1. 2×1-reconstructed (100) face of silicon with each row consisting of identically oriented OH–Si–Si–H dimers, band of the twist of CH2 bonded to C and N (mixed with the rock of CH3 bonded to C; the lower in wavenumber of 2 such; one mode per cell) at the reacting site after the step O-H* + Hf(NEtMe)4 → O-Hf(NEtMe)3* + HNEtMe, 1.2 nm² surface cell: GGA-PBEsol (remark: not checked against measurements; the product may have lower forms; rough, from few k-points) infrared intensity (per cell, summed over both in-plane directions) 2.1 km/mol
2. (0001)-oriented β-Si3N4 with 6.0 NH2 and 6.0 NH surface species per nm², band of the N-H stretch of weakly hydrogen-bonded NH bonded to two Si (one mode per cell) at the reacting site after the step N-MoF5* + NH3 → N-MoF4(NH2)* + HF (earlier: MoF6 binds at N-H and loses F as HF; one surface proton had also moved), 1.5 nm² surface cell: rev-vdW-DF2 (remark: not checked against measurements; the product may have lower forms) infrared intensity (per cell, field normal to the surface) 7.3 km/mol